[DFT (r2SCAN)] Ge (germanium), fluorine at an interstitial site next to substitutional gallium, at the measured lattice, charge 0, atom: Ge with 1 F at 1.86 Å and 3 Ge at 2.42 to 2.43 Å, 1.9 Å from the defect: ground-state Bader charge of Ge = 0.44 e, change in Ge Bader charge relative to the perfect crystal = 0.44 e